Simulation summary

Within ωB97M-V//ωB97X-D3(BJ), gaseous GaH(NMe3) (name: hydrido(trimethylamine)gallium) is found to have a proportion of Ga 4p character in the vertically ionised molecular orbital of 38 %, a proportion of Ga 4s character in the vertically ionised molecular orbital of 29 %, a proportion of H 1s character in the vertically ionised molecular orbital of 25 %, a residual weight of the vertically ionized orbital after projecting out the occupied free-atom shells of 4 % and a hole-orbital RMS radius (vertical ionisation) of 1.9 Å.
Within GGA-PBEsol, wz-AlN with a cation-site Sc concentration of 25% ((0001)-oriented film at +3% biaxial strain, single Al36Sc12N48 special quasirandom structure) (remark: not checked against measurements) is found to have an open-circuit longitudinal sound velocity along the c axis of 8.44 km s⁻¹.